crystal & space group & case & method & remark & result \\
\hline
monoclinic HfO2 & P21/c & Nb on Hf's site next to a vacancy of O, on the O site with 4 Hf neighbours at a mean 2.20 Å, net spin 1 μB at charge -2 and 2 μB at charge -3, in a metastable form at charge -3 & DD-r2SCAN & the host also self-traps holes; such values missed their lab check & PL band width W(0 K) for hole capture by the -3 state 0.43 eV \\
Si & - & In at a substitutional site complexed with B at a substitutional site (In$_{Si}$–B$_{Si}$), spin magnetic moments of 0 and 1 μB in charge states 0 and -1, respectively & DD-r2SCAN & the spin is unsure; such values missed their lab check & emission FWHM at 0 K for electron capture in charge state 0 0.13 eV; PL band width W(0 K) for hole capture by the -1 state 0.08 eV \\